Computed values

| Compound | Symmetry | Theory | Result |
|---|---|---|---|
| tetragonal Y₅ScAl₄ | P4/mmm, #123 | r2SCAN | unscreened Drude plasma energy 2.71 eV; minimum Drude plasma frequency over polarization directions 1.83 eV; position of the lowest plasmon resonance 13.25 eV; −Re(ε)/Im(ε) at a wavelength of 633 nm 0.07; absorptance averaged over the solar spectrum in the opaque limit 43 %; visible light transmittance of a 10 nm film 19 % |
| V3WRu2 | P4/mmm | r2SCAN | unscreened Drude plasma energy 4.16 eV; minimum Drude plasma frequency over polarization directions 3.67 eV; position of the lowest plasmon resonance 11.43 eV; absorptance averaged over the solar spectrum in the opaque limit 35 %; visible light transmittance of a 10 nm film 12 %; hyperbolic bandwidth 0.00 eV |